Rh2NdSi2 (I4/mmm, no. 139), (103) surface, Rh-terminated, with Si beneath by DFT (r2SCAN) -> surface energy 1.59 J/m²
MoBaO4 (C2/m, no. 12), (010) surface, terminated by a half layer of O, with Ba, Mo (out of MoO2), 2 O (out of MoO2), a half layer of O and Ba2Mo2O4 beneath by DFT (r2SCAN) -> surface energy 0.33 J/m²
TaSb2 (C2/m), (001) surface, ending in Sb over Ta by DFT (r2SCAN) -> surface energy 1.31 J/m²
UFeSi (Pnma), (101) surface, ending in U over USi by DFT (r2SCAN) -> surface energy 1.40 J/m²
MnAl2 (Cmcm), (010) surface, ending in Al over Mn by DFT (r2SCAN) -> surface energy 1.69 J/m²
MgTe2O5 (Pbcn), (001) surface, ending in Te over O by DFT (r2SCAN) -> surface energy 0.38 J/m²
Sn3La5 (P63/mcm, no. 193), (10-11) surface, La-terminated, with Sn beneath by DFT (r2SCAN) -> surface energy 0.87 J/m²
Tl5Tb3 (Cmcm, no. 63), (110) surface, Tl-terminated, with Tb beneath by DFT (r2SCAN) -> surface energy 0.85 J/m²